Ni3Zn2SbO8 (#166) by r2SCAN, with independent particles -> film extinction coefficient at 193 nm 0.93, n (film, λ = 193 nm) 1.82
NbTi3 (#59), start: PBEsol by G₀W₀@PBEsol -> electron lifetime at 2 eV (G0W0 on PBEsol) 2.88 fs, hot-electron inelastic scattering length at 2 eV by G0W0 starting from PBEsol 0.9 nm, G0W0/PBEsol hot-hole lifetime at 2 eV 2.5 fs, hot-hole inelastic scattering length at 2 eV by G0W0 starting from PBEsol 0.6 nm, hot-electron inelastic scattering length at 5 eV by G0W0 starting from PBEsol 0.4 nm
InTi2N (#194) by Meep, on r2SCAN+rVV10 -> WGP ER (λ = 365 nm) 25.0 dB, transmission of the wire grid at 365 nm 65 %
BaZnBiF (P4/nmm) by r2SCAN+rVV10 -> net magnetization 0.00 μ_B/atom
Ta7S12 (#12) by r2SCAN+rVV10 -> volume per atom 18.6 Å3/atom
RuCo2Sc6 (#71) by r2SCAN meta-GGA -> ΔH_f -0.25 eV atom⁻¹
Tc5Si (C2/m) by r2SCAN meta-GGA -> net magnetization 0.00 μ_B/atom
In4PdCe (#63) by r2SCAN meta-GGA -> calculated band-gap energy 0.00 eV